According to r²SCAN on HSE06 geometries, a vacancy of Zn next to a vacancy of Zn in InGaZnO4 (P2/m) (Ga and Zn ordered in rows, charge -1, spin 1/2, about C1 symmetry, nucleus: In with 5 O at 2.09 to 2.18 Å, 3.23 Å from the atom with the most spin) has a ¹¹⁵In nuclear quadrupole coupling constant of 259 MHz and a spin-up minus spin-down electron count in the atom's Voronoi cell of 0.002 electrons.
According to r²SCAN on HSE06 geometries, interstitial O in bixbyite In2O3 (Ia-3) (charge +1, spin 1/2, about C1 symmetry, nucleus: In with 6 O at 2.12 to 2.24 Å, 4.62 Å from the atom with the most spin) has a ¹¹⁵In nuclear quadrupole coupling constant of 138 MHz and a spin-up minus spin-down electron count in the atom's Voronoi cell of 0.000 electrons.